{"compound": "B2 MoW", "space_group": "Pm-3m, no. 221", "method": "PET-OMAD-S (machine-learned potential)", "polycrystalline transverse sound velocity [km/s]": 2.680, "Debye temperature derived from elastic moduli [K]": 358.8}
{"compound": "indium aluminum nitride (InAlN2)", "space_group": "P3m1, no. 156", "system": "biaxially strained by +0.8% in the (0001) plane", "method": "PBEsol", "polycrystalline transverse sound velocity [km/s]": 3.734, "Debye temperature derived from elastic moduli [K]": 526.7}
{"compound": "K3LiI4", "space_group": "Pm-3m", "method": "PBEsol", "polycrystalline transverse sound velocity [km/s]": 1.435, "Debye temperature derived from elastic moduli [K]": 139.6}
{"compound": "lanthanum aluminum indium nitride (La6AlInN2)", "space_group": "Fm-3m, no. 225", "method": "PET-OMAD-S (machine-learned potential)", "polycrystalline transverse sound velocity [km/s]": 2.195, "Debye temperature derived from elastic moduli [K]": 245.6}